Simulation summary

crystal & case & functional & remark & energy barrier from the adsorbed state [eV] & transition-state energy relative to the separated reactants [eV] & overall barrier (largest rise from any state to a later one) [eV] \\
\hline
α-cristobalite SiO$_2$(101) with a single-silanol density of 4.9 × 10^14 cm⁻² & etch step (*NH)3SiF + HCl(g) → (*NH)2SiClF + *NH2 (HCl breaking the Si-N back bond; NH in place of three of the site's O neighbours), 1.63 nm² cell & RPBE//r2SCAN+rVV10 & r2SCAN+rVV10 missed its lab check on barriers; a higher saddle may lie on the way; the saddle covers only a later part of the step & 0.92 & 0.75 & 0.92 \\